First-principles data

r2SCAN run on Ba3Ca2Si2N6 (C2/c) finished: EFG V_zz (Ca) = 5.30 ×10²¹ V/m², EFG asymmetry parameter η at the Ca site = 0.45, magnitude of the Ca quadrupole coupling constant = 5.23 MHz, highest nuclear quadrupole resonance frequency of calcium = 1.10 MHz, EFG V_zz (Si) = 2.97 ×10²¹ V/m², EFG asymmetry parameter η at the Si site = 0.43
r2SCAN shifted to the HSE06 gap run on Ag3PSe4 (Pmn21) finished: static refractive index n(0) = 2.78, ion-clamped dielectric constant = 7.74, refractive index at 589 nm = 3.20, birefringence in the long-wavelength limit = 0.031, birefringence at 589 nm = 0.220, lowest photon energy with direct absorption coefficient α_dir ≥ 1 μm⁻¹ = 1.72 eV